DFT results

Compound & System & Method & Remark & Result \\
\hline
the reaction CH3C* → CH2C* + H* on Si-terminated tetragonal MoSi2(112) & - & rev-vdW-DF2 & not checked against measurements; the surface itself rearranges & reaction energy (each species adsorbed separately) 0.13 eV \\
amorphous TiO2 surface with an OH density of 4.1 nm⁻² & reaction O-H* + MoO2Cl2 → O-MoO2Cl* + HCl at a full inhibitor layer of ethanol (bound by EtOH + OH* → C2H5O* + H2O; 4.1 per nm²), less one molecule per cell,, 1.46 nm² surface unit cell & HSE06-D3(BJ)//r²SCAN+rVV10 & not checked against measurements; one patch of a glass that a learned potential made & reaction energy (from the separated reactants to the separated products) 0.18 eV \\